Simulation summary

| Formula | Space group | Case | Functional | Surface energy [J/m2] |
|---|---|---|---|---|
| tetragonal Hf3Si2 | P4/mbm | (100) surface plane, 10.5 Å thick | PBEsol | 2.6 |